Simulation summary

formula	system	functional	remark	result
am-SiO2 with a surface OH concentration of 4.1 per nm²	N atom (in a molecule with no bond to the surface; bonded to 2 C and Si; accepting an H bond from O) of intact adsorbed trimethyl(pyrrolidino)silane, adsorbed at an areal density of 0.69/nm²	HSE06 ΔSCF on r2SCAN+rVV10 geometries	not checked against measurements; one small patch, and a learned potential made the glass; the surface is metastable, as it has a lower form; at best metastable, as a reacted form is lower	core-level N 1s binding-energy shift (relative to N bonded to 2 C and Si in gaseous SiMe3(NC4H8)) 0.94 eV
bare Mo(110)	N atom (in NH2; bonded to 2 H, and to 2 Mo of the surface) of the adsorbed product of the step NH3 → NH2* + H* (NH3 dissociates at a bond to H), coverage 0.89 per nm²	r2SCAN ΔSCF on r2SCAN+rVV10 geometries	not checked against measurements; the product may have lower forms	ΔBE(N 1s) vs. N bonded to 3 H in gas-phase NH3, after adding the work function Φ of the adsorbate-free surface -2.88 eV; nitrogen 1s chemical shift (initial-state part, relative to nitrogen bonded to 3 H in NH3 vapour, after adding the work function of the surface without adsorbates) 1.50 eV; relaxation contribution to the N 1s chemical shift relative to N bonded to 3 H in the free NH3 molecule, after addition of the adsorbate-free substrate's work function -4.38 eV
α-GaN	lithium interstitial, charge +1, atom: N with 1 Li at 1.95 Å and 4 Ga at 1.97 to 2.01 Å, 1.9 Å from the defect	PBEsol ΔSCF on r2SCAN geometries	such values missed their lab check	binding-energy shift of the N 1s photoemission peak from its position in the defect-free material 0.55 eV
SiO2 over Si3N4	N atom (bonded to 3 Si at 1.69 to 1.78 Å; 2.9 Å from the defect's centre; 6.5 Å into the amorphous Si3N4 from the interface) at an N vacancy (charge -1; 4.6 Å into the amorphous Si3N4 from the interface) in a stack	PBEsol ΔSCF on HSE06 geometries	atoms' shifts narrowly missed their lab check; one small model of the interface	N 1s XPS peak shift toward higher binding energy from the average position inside the amorphous Si3N4 before the defect is introduced -1.24 eV; initial-state (IS) core-level shift ΔEIS of N 1s, with the mean binding energy inside the defect-free amorphous Si3N4 taken as zero -1.25 eV; N 1s binding energy shift arising from final-state effects, relative to the average line inside the amorphous Si3N4 in the absence of the defect 0.01 eV